DFT results

Calculations on the etch step (*O)3SiF + HF(g) + H2O(g) → (*O)2SiF2 + *OH + H2O(g) (HF breaking the Si-O back bond, with H2O as the proton's relay) on amorphous SiO2 with 4.1 × 10¹⁴ F atoms/cm² (Si site with initial bond lengths Si-F 1.56 Å and Si-O 1.61, 1.62, 1.64 Å, breaking the 1.64 Å bond, 1.45 nm² cell) with r2SCAN+rVV10 (remark: one patch of a glass that a learned potential made; one site of one small amorphous model; the surface is metastable, as it has a lower form) yield a Si-F distance at the transition state (a bond that the reaction forms) of 1.73 Å, an O-H distance at the TS (shorter of the two bonds formed) of 1.02 Å, an O···H distance in the TS, longer of the two bonds that form of 1.39 Å, a scissile F–H bond length in the transition structure of 1.49 Å, a scissile O–H bond length in the transition structure of 1.09 Å and a scissile Si–O bond length in the transition structure of 1.78 Å.